DFT results

## ZnTe (F-43m), interstitial Li at the coherent twin boundary on (111), a rotation twin, charge +1
DFT (r2SCAN) results
remark: not checked against measurements
minimum segregation energy over sites in the planar fault, for the side of the polar fault on which the defect has the lower energy, negative if bound to the fault: -0.031 eV

## an O vacancy near the interface of monoclinic HfO2(001) on amorphous SiO2, 0.7 Å into the monoclinic HfO2 from interface 1
TASK results
remark: one site in one model; the same calculation in HSE06 missed its lab check
(+2/+1) charge transition level above the VBM of monoclinic HfO2: 3.54 eV
(+1/0) charge transition level above the VBM of monoclinic HfO2: 4.19 eV

## Sr3Ti2O7 in the Ruddlesden-Popper structure, (001) film at +3% biaxial strain, space group Cmc21
r²SCAN+rVV10 results
remark: not checked against measurements
calculated band gap Eg: 2.61 eV

## otherwise clean Si(001)-2×1, reaction Cl* + H* → HCl(g) (recombinative desorption) at neighbouring atoms of two dimers in one row (Si-Cl and Sn-H), 2.36 nm² cell
rev-vdW-DF2//r²SCAN+rVV10 results
remark: not checked against measurements; a state with two lone dangling bonds may have a lower, spin-polarized form
reaction energy with products at infinite separation: 1.44 eV
surface reaction energy excluding product desorption: 1.39 eV
desorption energy of the gas-phase product: 0.05 eV

## freestanding (100)-oriented monoclinic ZrO2 (P21/c) thin film with a thickness of 6 cation layers, with 2 H2O taken up on each face per 28 Å² cell
r²SCAN on r²SCAN+rVV10 geometries results
remark: not checked against measurements
E − E_ref (ref.: bulk monoclinic P21/c with isolated H2O at 0 K): -36.8 meV per cation

## amorphous oxide with a metal composition of In:Ga:Zn = 5:1:3, In atom (bonded to 6 O; 3.97 Å from the defect) at an O vacancy holding one H (charge +1; as H on metal; the missing O was bonded to 1 Ga and 2 Zn; nearest metals Ga at 1.9 Å, Zn at 2.0 Å, Zn at 2.3 Å, In at 3.0 Å and Ga at 3.4 Å)
LAK on r²SCAN geometries results
remark: such values missed their lab check, which had only other elements; a learned potential made the glass
QCC C_Q for In-115: -138 MHz

## P substituting for Al at the Σ5 (310)[001] symmetric tilt grain boundary in L12 Al3Sc, one solute atom per 1.06 nm²
RPBE results
remark: not checked against measurements
change in Griffith work of interfacial separation per solute atom (Rice-Wang, negative if embrittling), solute at the energetically preferred site on either fracture surface: -0.63 eV

## amorphous oxide with a metal composition of In:Ga:Zn = 1:4:1, O atom (bonded to 3 Ga and 1 Zn; to 2 Ga and 2 Zn without the defect; 3.97 Å from the defect) at an O vacancy holding one H (charge -1; as H on metal; the missing O was bonded to 3 Ga; nearest metals Ga at 1.8 Å, Ga at 2.0 Å, Ga at 2.3 Å, In at 2.8 Å and Ga at 2.9 Å)
LAK on r²SCAN geometries results
remark: such values missed their lab check; a learned potential made the glass; metals trap two of the electrons, and in HSE06 such forms are almost never as stable as charge +1; includes a lasting rearrangement of the glass
nuclear quadrupole coupling constant C_Q of ¹⁷O: -3.14 MHz

## O vacancy near the HfO2/SiO2/Si0.75Ge0.25(001) interface (Si0.75Ge0.25 strained to Si), 2.2 Å into the amorphous SiO2 from interface 1, the upper (001) face of Si0.75Ge0.25 against SiO2, at a site bonded to 2 Si
HISS results
remark: one site in one model; not converged with the cell's size; the same calculation in HSE06 missed its lab check
effective correlation energy U_eff at charge state +1: -0.05 eV

## reactant complex for gas-phase oxidative addition of HI to Ru(C6H6) to give RuH(C6H6)I, triplet
ωB97X-D3(BJ) results
I-H bond length (bond that breaks during the reaction): 1.62 Å
I-H MBO (bond broken on reaction): 0.93
ruthenium–iodine distance for the bond that the reaction forms: 2.62 Å
Mayer bond order for the ruthenium–iodine bond established in the course of the reaction: 0.58
ruthenium–hydrogen distance for the bond that the reaction forms: 3.51 Å
Mayer bond order for the ruthenium–hydrogen bond established in the course of the reaction: 0.03

## SF3⁻ formation by electron attachment to gas-phase SF3Cl with loss of a neutral chlorine atom
CCSD(T)//ωB97X-D3(BJ) results
remark: not checked against measurements
thermochemical threshold Eth(0 K): -0.63 eV

## SiI3N(CH3)2(a) → SiI2N(CH3)2(a) + I(a) step on the C49-TiSi2(021) slab terminated by Si (bulk cell with a < c < b)
rev-vdW-DF2 results
remark: not checked against measurements
reaction energy at infinite separation of the adsorbed species: -1.66 eV

## wurtzite-structure Al0.67Sc0.33N with 8.33% of its cation sites occupied by La, (0001) film at -3% biaxial strain, one quasi-random Al28Sc16La4N48 cell
DFT (LDA) results
remark: the same calculation in r2SCAN+rVV10 missed its lab check
squared thickness-mode coupling factor k_t²: 10.8 %

## titanium trialuminide (I4/mmm), titanium-site gallium
DFT (r2SCAN) results
partial charge on gallium from Bader analysis: -0.76 e
atomic magnetic moment of gallium: 0.0 μ_B
relaxation volume: 3.6 Å^3
minimum Ga-Al distance: 2.73 Å

## five-coordinate site of α-AlF3(01-12), reaction Al(acnac)* + 2 F* → Al vacancy + AlF2(acnac)(g) (acnac = 4-iminopent-2-en-2-olate) at a top Al atom (originally bonded to 5 F), 1.92 nm² cell
rev-vdW-DF2//r²SCAN+rVV10 results
remark: not checked against measurements
desorption energy (E_des) of the etch product: 4.68 eV

## wurtzite-structure GaN with 33.3% of its cation sites occupied by In, (0001) film at -1% biaxial strain, one quasi-random Ga32In16N48 cell, single domain
DFT-PBEsol results
remark: not checked against measurements
stiffness coefficient C11: 300 GPa
stiffness coefficient C12: 132 GPa
stiffness coefficient C13: 98 GPa
stiffness coefficient C33: 331 GPa
stiffness coefficient C44: 71 GPa

## Pt_5/(2×2)-O/Ru(0001) (θ_O = 0.25 ML, O at hcp sites), lowest form found, unreacted with the surface
DFT-PBEsol results
remark: the same calculation in r2SCAN+rVV10 missed its lab check; a larger cell may hold a lower, longer shape; rests on an intact structure that is metastable against reacting with the surface; the program warned about an electronic state
E_bind per atom, free-atom reference (positive = stable): 5.59 eV

## titanium nitride, migration of the Au_Ti–V_Ti pair, path: the lowest for long-range travel
DFT-PBEsol results
remark: not checked against measurements
diffusion barrier: 4.11 eV
ΔVm (> 0 if the migration barrier rises under compression): 4.8 Å^3
rate of change of the diffusion barrier with equibiaxial tensile strain in the (001) plane, lowest value over orientations: -176 meV/%
strain derivative of the migration barrier for biaxial strain in the (001) plane (tensile positive), maximum over orientations: -126 meV/%
lower limit over orientations of the slope of hopping barrier versus tensile strain, uniaxial loading along [100]: -73 meV/%
largest (most positive) strain coefficient of the migration energy among orientations, under uniaxial tension along [100]: -31 meV/%

## CoAl (Pm-3m), C trapped at a vacancy of Al, C next to 4 Co and 1 Al
DFT (r2SCAN) results
remark: not checked against measurements; run without spin, though r2SCAN would give the crystal moments
ZPE-uncorrected E_bind(C_i–vacancy) with attraction taken as positive: 2.31 eV
Eb of interstitial C to the vacancy (with ZPE, Eb > 0 for attraction): 2.34 eV

## HfCl4 on the bare copper (111) surface, coverage 1.14 per nm², intact
r²SCAN+rVV10 results
surface deformation energy: 0.15 eV
distortion energy of the adsorbate, E_dist,ads: 2.48 eV
adsorbate-surface interaction energy E_int at the adsorbed geometry: -3.86 eV
nonlocal correlation contribution to the adsorption energy (dispersion): -0.69 eV
change in zero-point vibrational energy on adsorption: 0.00 eV
harmonic wavenumber of the highest-frequency adsorbate mode: 359 cm⁻¹

## NI + O channel of gas-phase NOI dissociation
CCSD(T)//ωB97X-D3(BJ) results
remark: not checked against measurements
BDE(0 K): 5.42 eV

## glassy GaF3, reaction GaCl* + F* + HCl(g) → GaCl2* + HF(g) at a top Ga atom (originally bonded to 5 F), 1.39 nm² cell
RPBE//r²SCAN+rVV10 results
remark: not checked against measurements; a state may be metastable; one site of one small amorphous model
ΔE_rxn for the ligand-uptake step: 0.09 eV

## AlHI2(ads) → AlHI(ads) + I(ads) on the Mo(110) surface
harmonic transition-state theory on rev-vdW-DF2 results
remark: this method missed its lab check on barriers; a bond is so stretched that an adsorbate may be little more than its pieces
log10 of the forward rate constant in s⁻¹ at 200 °C: 10.5
log10 of the forward rate constant in s⁻¹ at 300 °C: 10.8
log10 of the forward rate constant in s⁻¹ at 400 °C: 11.0

## α-cristobalite SiO2(101) surface with 2.4 OSi(CH3)3 and 2.4 OH groups per nm², C atom (in C6H10; bonded to 2 H and 2 C; one of 2 alike) of reacted 3-hexyne (turned into C7H13 (with CH3 from the slab, on Si)), coverage 0.61 per nm²
HSE06 ΔSCF on r²SCAN+rVV10 geometries results
remark: its lab check passed, but had no case like this; one of several forms of this termination; other products may be lower
C 1s core-level binding energy (CLBE, from the surface's pre-adsorption vacuum level, aligned to one measured peak): 289.18 eV

## Al(CH3)Cl2* -> Al(CH3)Cl* + Cl* on γ-TiAl(110) with Al termination
r²SCAN+rVV10//rev-vdW-DF2 results
remark: the same calculation in rev-vdW-DF2 missed its lab check; the slab's lower magnetic state isn't used
Ea from the adsorbed reactant: 0.27 eV
ETS − E(gas-phase reactant): -1.59 eV

## amorphous In-Ga-Zn oxide (In:Ga:Zn = 1:3:2), Zn atom (bonded to 3 O; to 5 O without the defect; 2.42 Å from the defect) at interstitial H (charge -1; as H on metal; nearest metals Ga at 1.6 Å, Ga at 2.4 Å, Zn at 2.4 Å, Ga at 2.8 Å and Zn at 2.9 Å)
LAK on r²SCAN geometries results
remark: such values missed their lab check; a learned potential made the glass; usually not the lowest form at this charge; includes a lasting rearrangement of the glass; the sign means little, as η is near 1
zinc-67 quadrupolar coupling C_Q: 44.7 MHz

## silicon, tantalum in an interstitial position, charge 0, spin 1/2, about C3v symmetry, nucleus: Si with 4 Si at 2.34 to 2.35 Å, 4.53 Å from the atom with the most spin, mean of 3 alike
DD-PBE0 on HSE06 geometries results
remark: sensitive to the k-mesh
Voronoi spin population of the atom: 0.006 electrons

## amorphous In3GaZn2O8 capped with amorphous HfO2, O atom (bonded to 4 Hf at 2.09 to 2.51 Å; 1.9 Å into the amorphous HfO2 from the interface) in a stack
HSE06 ΔSCF results
remark: atoms' shifts narrowly missed their lab check; one small model of the interface; includes this model's interface dipole
O 1s core-electron binding energy shift (ΔCEBE), with the a-In3GaZn2O8 interior average set to zero: -0.04 eV

## the reaction HiPr-amd* → iPr-amd* + H* on Al/Ni-terminated NiAl(110), HiPr-amd: N,N'-diisopropylacetamidine, iPr-amd: N,N'-diisopropylacetamidinate
RPBE//rev-vdW-DF2 results
Ea from the adsorbed reactant: 1.07 eV
ETS − E(gas-phase reactant): 1.03 eV

## LaCl(NCO) + Cl channel of gas-phase LaCl2(NCO) dissociation
PBE0-D3(BJ)//ωB97X-D3(BJ) results
remark: not checked against measurements
BDE(0 K): 5.25 eV

## *Al(Me-amd)I → *Al(Me-amd) + *I on IrAl(110) (Al/Ir termination), Me-amd: N,N'-dimethylacetamidinate
rev-vdW-DF2 results
remark: this method missed its lab check
Ea from the adsorbed reactant: 0.10 eV

## polar orthorhombic (Pca21) Hf0.5Zr0.5O2 with Dy on 6.25% of the cation sites and compensating vacancies on 1.56% of the O sites, stress-free, one quasi-random Hf15Zr15Dy2O63 cell, single domain, axis 1 the long one and 3 along the polarization as counted from fluorite
DFT (LDA) results
remark: not checked against measurements
stiffness coefficient C44: 85 GPa
stiffness coefficient C55: 85 GPa
stiffness coefficient C66: 121 GPa